Simulation summary

Within r²SCAN+rVV10 with PBEsol's Born charges and ε∞, perovskite CaTiO$_{3}$ with 2 K on the Ca site and 1 O vacancy in 8 formula units (lowest arrangement found, stress-free, space group Pm, pseudocubic axes a ≤ b ≤ c, single domain at 0 K and fixed strain) (remark: this method missed its lab check; the perovskite cell's tilts and polarity may come from its cation order; the cell is polar, so this may be a frozen ferroelectric's response; r2SCAN+rVV10 overestimates undoped CaTiO3's permittivity) is found to have a large-signal permittivity along a over ±1 MV/cm of 156, an induced polarization along the a axis at E = 1 MV/cm of 13.76 μC/cm2 and a dielectric energy density under a field of 1 MV/cm applied along a of 4.76 J/cm³. Pd_4/SiO$_{2}$(101) (α-cristobalite, 2.4 OSiMe3 nm⁻², 2.4 OH nm⁻²) (lowest form found, unreacted with the surface) was studied in rev-vdW-DF2 (remark: the same calculation in r2SCAN+rVV10 missed its lab check; may include a change of the surface itself; an atom lies within the surface; rests on an intact structure that is metastable against reacting with the surface), where its energy gain per atom on clustering of isolated adatoms (positive if clustering is favorable) equals 0.56 eV, its dissociation energy for loss of one atom as an isolated adatom equals 1.28 eV and its E$_{frag}$ (2 + 2 atoms, fragments adsorbed) equals 1.63 eV. The recoil ejection of HfBr2 from the surface of monoclinic HfO$_{2}$ ($\bar{1}$11) slab, initially bare and then modified by exchanging O for 2 Br (5.3 per nm²) (kick along the outward normal to the group HfBr2 as a whole, which has 3 Hf-Br and 1 Hf-O bonds to the surface and whose Hf lies 2.07 Å below the highest atom, 1.31 nm² cell at 0 K, one trajectory after a recoil of 12.2 eV) was studied in r²SCAN molecular dynamics (remark: may be off, as the trajectory didn't conserve energy well), where its increase in potential energy at t = 20.04 fs equals 1.42 eV, its increase in potential energy at t = 44.04 fs equals 3.83 eV, its increase in potential energy at t = 71.81 fs equals 5.34 eV, its increase in potential energy at t = 101.64 fs equals 6.02 eV, its increase in potential energy at t = 139.95 fs equals 6.56 eV and its increase in potential energy at t = 179.47 fs equals 5.99 eV. The point defect $\mathrm{Zn_{Ni}}$ in Ni$_{3}$Si (Pm$\bar{3}$m) was studied in r²SCAN (remark: not checked against measurements), where its heat of solution of zinc (references: bulk Zn and bulk Ni) equals 0.34 eV.